Simulation summary

anatase titania, Al-on-Ti substitution, charge 0, spin 1/2, about Cs symmetry, nucleus: Ti with 6 O at 1.88 to 2.28 Å, 2.28 Å from the atom with the most spin by r²SCAN on HSE06 geometries (remark: a lower, rearranged state exists; in a test radical the isotropic part was over 25% off the all-electron value) => ⁴⁷Ti isotropic hyperfine coupling constant 2.43 MHz, dipolar hyperfine constant T for ⁴⁷Ti (A∥ = a_iso + 2T) 0.09 MHz